DFT results

Calculations on Ba2FHI2 in #115 with vdW-DF2 yield an elastic constant C13 of 21.30 GPa, an elastic constant C33 of 24.97 GPa, an elastic constant C44 of 17.45 GPa, a Voigt-Reuss-Hill Poisson ratio ν_VRH of 0.276, a longitudinal sound speed in the polycrystalline material of 3.031 km s⁻¹ and a polycrystalline shear wave velocity of 1.686 km s⁻¹. With DFT (PBEsol), we obtain for Ca2CsKSb2 in #99 an elastic constant C13 of 13.42 GPa, an elastic constant C33 of 29.02 GPa, an elastic constant C44 of 4.64 GPa, a Voigt-Reuss-Hill Poisson ratio ν_VRH of 0.304, a longitudinal sound speed in the polycrystalline material of 2.971 km s⁻¹ and a polycrystalline shear wave velocity of 1.576 km s⁻¹. Calculations on chalcopyrite N2SiZn with DFT-LDA yield an elastic constant C13 of 182.9 GPa, an elastic constant C33 of 313.0 GPa, an elastic constant C44 of 180.1 GPa, a Voigt-Reuss-Hill Poisson ratio ν_VRH of 0.269, a longitudinal sound speed in the polycrystalline material of 8.800 km s⁻¹ and a polycrystalline shear wave velocity of 4.948 km s⁻¹. With hybrid DFT (HSE06), we obtain for MnTa2Ti in #123 an elastic constant C13 of 128.1 GPa, an elastic constant C33 of 288.5 GPa, an elastic constant C44 of 117.4 GPa, a Voigt-Reuss-Hill Poisson ratio ν_VRH of 0.271, a longitudinal sound speed in the polycrystalline material of 5.252 km s⁻¹ and a polycrystalline shear wave velocity of 2.946 km s⁻¹.